Simulation summary

Within r2SCAN+rVV10, Th₂VMn₃ [P6₃/mmc] is found to have a ΔE_f of -0.03 eV atom⁻¹.
Within r2SCAN+rVV10, Na₂NbSe₃ [P-31m] is found to have a ΔE_f of -1.10 eV atom⁻¹.
TiCo₂Be [P4/mmm] was studied in r²SCAN, where its ΔE_f equals -0.30 eV atom⁻¹.
Within r²SCAN, KMnMoO₄F [Pna2₁] is found to have a ΔE_f of -2.36 eV atom⁻¹.
Within r²SCAN, ZnTaN₂ [Pmma] is found to have a ΔE_f of -0.74 eV atom⁻¹.
Within r²SCAN, SrRuO4 [Pbcm] is found to have a ΔE_f of -1.76 eV atom⁻¹.
InMo₂N₃ [R3m] was studied in r²SCAN, where its ΔE_f equals -0.36 eV atom⁻¹.
Within r²SCAN, LiBaSr2Sc2GaAs2O5 [Cmme] is found to have a ΔE_f of -2.63 eV atom⁻¹.